Simulation summary

Cu(hfac)(vtms) adsorbed on Al-terminated θ-CuAl2(001) precovered with 5.5 CH3 per nm², 1.83 nm² cell, hfac: hexafluoroacetylacetonate, vtms: vinyltrimethylsilane, SiC5H12 / rev-vdW-DF2 (remark: the surface itself rearranges; the layer rearranges into a higher form than its reference, and a lower one may exist; it may split as it lands) / nearest-neighbour Cu_ads–Al_surf distance: 2.47 Å / nearest-neighbour O_ads–Al_surf distance: 1.80 Å / nearest-neighbour C_ads–Al_surf distance: 2.24 Å / length of the longest Cu-C bond within the adsorbed species: 2.15 Å / length of the longest C-C bond within the adsorbed species: 1.52 Å / length of the longest C-Si bond within the adsorbed species: 1.90 Å